Computed values

Q: What does r²SCAN give for rhombohedral Zr3N2 (space group R3m)?
A: The mass density is 6.869 g/cm^3, the ⟨dNN⟩ is 2.268 Å, the lattice parameter a is 3.240 Å, the c lattice constant is 24.06 Å and the Zr-site bond distance averaged over the first neighbor shell is 2.294 Å.

Task: estimate the DFT-LDA result for tetragonal AlB4N5 (space group I-4m2).
Answer: calculated Eg 3.12 eV

Task: estimate the HSE result for trigonal In4N2PSb (space group P3m1) (-3% biaxial strain in the (0001) plane).
Answer: calculated Eg 0.00 eV

Task: estimate the SevenNet-0 (machine-learned potential) result for Rb2AuCuSe2 (space group C2/m).
Answer: bulk modulus B0 16 GPa

Q: What does GGA-PBEsol give for tetragonal AuRuSr2Si2 (space group P-4m2)?
A: The calculated Eg is 0.00 eV.

Q: What does GGA-PBEsol give for Y2ZnGeN4 (space group I-4)?
A: The bulk modulus B0 is 135 GPa.

Q: What does MACE-MPA-0 (machine-learned potential) give for hexagonal ZnSc3O (space group P63/m)?
A: The enthalpy of formation is -1.40 eV per atom.

Q: What does DFT-LDA give for orthorhombic ZnLi2Br2Cl2 (space group Cmm2)?
A: The bulk modulus B0 is 21 GPa.

Q: What does PET-OMat-S (machine-learned potential) give for rhombohedral AlInS3 (space group R3c) (-3% uniaxial strain along [0001])?
A: The average κL at 300 K is 3.188 W m-1 K-1, the κL (⊥ c, 300 K) is 2.845 W m-1 K-1, the lattice thermal conductivity κL along c at 300 K is 3.874 W m-1 K-1 and the lattice thermal conductivity (κxx + κyy + κzz)/3 at 300 K with one isotope per element is 3.193 W m-1 K-1.

Q: What does HSE give for tetragonal GeSi2 (space group I-4m2) (-3% biaxial strain in the (001) plane)?
A: The calculated minimum direct band gap is 1.335 eV.

Task: estimate the SG4 result for orthorhombic K3F2Br (space group Immm).
Answer: Hill shear modulus 10.10 GPa, E_Hill 25.91 GPa, Poisson's ratio from the Hill-averaged bulk and shear moduli 0.282, speed of sound (longitudinal, polycrystalline) 3.620 km s⁻¹ and transverse sound velocity vt of the polycrystalline aggregate 1.995 km s⁻¹

Q: What does AM05 give for orthorhombic K4SiGeP4 (space group I222)?
A: The enthalpy of formation is -0.42 eV per atom.

Task: estimate the r²SCAN result for tetragonal PtTa2W (space group P4/mmm).
Answer: enthalpy of formation -0.30 eV per atom

Q: What does r²SCAN give for tetragonal Ni2ZrMg (space group P4/mmm)?
A: The enthalpy of formation is -0.26 eV per atom.

Q: What does DFT-LDA give for trigonal Ga2Cd2S5 (space group P-3m1)?
A: The Hill shear modulus is 23.27 GPa, the E_Hill is 61.12 GPa, the elastic modulus C11 is 103.8 GPa, the elastic modulus C12 is 50.30 GPa and the elastic modulus C13 is 30.21 GPa.

Task: estimate the r2SCAN+D3(BJ)-ATM result for Cd2GeSiN4 (space group I-4).
Answer: V/N 12.3 Å3/atom

Task: estimate the r²SCAN result for tetragonal CuBa2O2F2 (space group I4/mmm) (+5.4% shear strain between [110] and [001]).
Answer: ⟨dNN⟩ 2.380 Å, shortest F–X distance (X in the first shell) 2.709 Å and maximum first-shell F–neighbour separation r_max 2.948 Å

Q: What does WC give for hexagonal GaPdZr (space group P-6m2) (on the lattice of NbPdGa) (remark: doubtful)?
A: The DOS near EF (about ±0.2 eV) is 0.480 states/eV per atom.

Q: What does DFT-LDA give for galena (PbS) (+2% biaxial strain in the (111) plane)?
A: The E_strain is 4.722 meV per atom and the average in-plane stress (tensile positive) is 1.596 GPa.

Q: What does r²SCAN give for PtBiTe (space group Pmn21) (+0.8% uniaxial strain along [001])?
A: The V/N is 26.5 Å3/atom.

Q: What does GGA-PBEsol give for rhombohedral AgMgCl3 (space group R-3)?
A: The V/N is 21.6 Å3/atom.

Q: What does r²SCAN give for orthorhombic MoC (space group Cmcm) (at 12 GPa)?
A: The lowest optical phonon frequency at Γ (imaginary shown as negative) is 134.9 1/cm.

Q: What does GGA-PBEsol give for monoclinic Cd5MgS4Se2 (space group Cm) (remark: doubtful)?
A: The ε(0) is 9.4.

Task: estimate the r²SCAN result for tetragonal Zn2ZrHf (space group P4mm).
Answer: DOS near EF (about ±0.2 eV) 0.679 states/eV per atom, average Fermi velocity 3.451 10⁵ m/s, free-carrier plasma energy averaged over all directions 4.165 eV, unscreened plasma energy in the basal plane 4.588 eV, Drude plasma frequency for light polarized along c 3.153 eV and (ρλ)_avg over directions 12.98 10⁻¹⁶ Ω m²

Q: What does r²SCAN give for Ba3As3P3N8O6 (space group P1)?
A: The V/N is 14.0 Å3/atom.

Q: What does HSE give for tetragonal In2Zn2NiPdTi2 (space group P-4m2)?
A: The bulk modulus B0 is 129 GPa.

Task: estimate the r²SCAN result for orthorhombic PtPd3S4 (space group Fmmm).
Answer: Hill shear modulus 24.62 GPa, E_Hill 69.07 GPa, highest zone-center phonon frequency of the computed cell 429.6 1/cm, mixing energy relative to PtS and PdS in the P42/mmc structure -1.176 meV per atom, Poisson's ratio from the Hill-averaged bulk and shear moduli 0.403 and speed of sound (longitudinal, polycrystalline) 4.614 km s⁻¹

Q: What does GGA-PBEsol give for A15 V3Sn (space group Pm-3n) (+0.5% biaxial strain in the (001) plane) (remark: without LO-TO splitting)?
A: The top zone-centre optical mode is 267 1/cm.

Q: What does DFT-LDA give for LuCoC2 (space group Amm2) (remark: doubtful)?
A: The average Fermi velocity is 2.512 10⁵ m/s.

Task: estimate the r²SCAN result for cubic Ag2B (space group Fm-3m).
Answer: V/N 14.6 Å3/atom

Q: What does PBEsol+D3(BJ) give for orthorhombic Al3GaSb2Bi2 (space group Fmm2) (-2% uniaxial strain along [010])?
A: The V/N is 29.1 Å3/atom.

Task: estimate the GGA-PBEsol result for tetragonal Fe8Mo (space group I4/mmm) (on the lattice of MoCr8) (remark: doubtful).
Answer: magnetization M 1.85 μB/atom